DFT results

Within r2SCAN, Nb₂SrCa₃O₉ [#164] is found to have a crystal density of 3.960 g/cc, an average distance from each atom to its closest neighbor of 2.083 angstrom, a lattice parameter a of 5.664 angstrom, a lattice constant c of 8.114 angstrom and an average nearest-neighbor distance around Ca (CN = 9) of 2.737 angstrom.
PtNiO4 [C2/m] was studied in r2SCAN+D3(BJ), where its crystal density equals 8.211 g/cc, its average distance from each atom to its closest neighbor equals 1.901 angstrom, its lattice parameter a equals 9.906 angstrom, its b lattice parameter equals 2.958 angstrom, its lattice constant c equals 5.108 angstrom and its ∠(a, c) of the conventional cell equals 120.8 °.
Within HSE06, KS [#187] is found to have a crystal density of 1.895 g/cc, an average distance from each atom to its closest neighbor of 2.689 angstrom, a lattice parameter a of 5.040 angstrom, a lattice constant c of 5.669 angstrom and a mean distance d_avg of the 6 nearest atoms from the K site of 3.252 angstrom. Experiment gives KS (P-62m) a density of 1.97 g/cm³.
Within PBEsol, SnCdAg₂Se₂Te₂ [#42] is found to have a crystal density of 5.968 g/cc, an average distance from each atom to its closest neighbor of 2.644 angstrom, a lattice parameter a of 8.666 angstrom, a b lattice parameter of 8.878 angstrom, a lattice constant c of 12.44 angstrom and a mean distance d_avg of the 4 nearest atoms from the Sn site of 2.686 angstrom.
AlNbW₂ [#131] was studied in r2SCAN, where its crystal density equals 12.71 g/cc, its average distance from each atom to its closest neighbor equals 2.584 angstrom, its lattice parameter a equals 5.060 angstrom, its lattice constant c equals 4.976 angstrom and its mean distance d_avg of the 2 nearest atoms from the Nb site equals 2.488 angstrom.
Within r2SCAN, Ta4Pd3Pt3 [Cmmm] is found to have a crystal density of 16.96 g/cc, an average distance from each atom to its closest neighbor of 2.771 angstrom, a lattice parameter a of 4.004 angstrom, a b lattice parameter of 19.93 angstrom, a lattice constant c of 3.998 angstrom and an average nearest-neighbor distance around Pd (CN = 12) of 2.832 angstrom.
HgCdZn₂S₃Se [#38] was studied in HSE06, where its crystal density equals 5.470 g/cc, its average distance from each atom to its closest neighbor equals 2.429 angstrom, its lattice parameter a equals 4.020 angstrom, its b lattice parameter equals 8.083 angstrom, its lattice constant c equals 11.56 angstrom and its average nearest-neighbor distance around Cd (CN = 4) equals 2.566 angstrom.
SnZr₂Zn [#139] was studied in r2SCAN, where its crystal density equals 7.530 g/cc, its average distance from each atom to its closest neighbor equals 3.047 angstrom, its lattice parameter a equals 4.354 angstrom, its lattice constant c equals 8.526 angstrom and its mean distance d_avg of the 12 nearest atoms from the Zn site equals 3.058 angstrom.
PbFe₅ [#164] was studied in r2SCAN, where its crystal density equals 9.733 g/cc, its average distance from each atom to its closest neighbor equals 2.470 angstrom, its lattice parameter a equals 4.208 angstrom, its lattice constant c equals 5.413 angstrom and its mean distance d_avg of the 14 nearest atoms from the Pb site equals 2.851 angstrom.
Pb₃SiGe₄ [#38] was studied in r2SCAN, where its crystal density equals 6.731 g/cc, its average distance from each atom to its closest neighbor equals 2.578 angstrom, its lattice parameter a equals 4.323 angstrom, its b lattice parameter equals 8.605 angstrom, its lattice constant c equals 12.47 angstrom and its mean distance d_avg of the 4 nearest atoms from the Pb site equals 2.761 angstrom.
InNi₂AgSb [#156] was studied in r2SCAN, where its crystal density equals 9.021 g/cc, its average distance from each atom to its closest neighbor equals 2.605 angstrom, its lattice parameter a equals 4.232 angstrom, its lattice constant c equals 5.480 angstrom and its mean distance d_avg of the 11 nearest atoms from the Ag site equals 2.870 angstrom.
ZnRhCuTa [#119] was studied in r2SCAN, where its crystal density equals 12.07 g/cc, its average distance from each atom to its closest neighbor equals 2.659 angstrom, its lattice parameter a equals 4.084 angstrom, its lattice constant c equals 6.811 angstrom and its mean distance d_avg of the 12 nearest atoms from the Cu site equals 2.735 angstrom.